- Mg at the (11-23)[1-100] symmetric tilt grain boundary of hcp Ru, Ru substitutional site, 1.7 Å off the boundary plane, 1 solute/0.83 nm²: r2SCAN meta-GGA (remark: this method missed its lab check) dopant or impurity segregation energy, bulk Ru substitutional site as zero (negative if trapped) -0.51 eV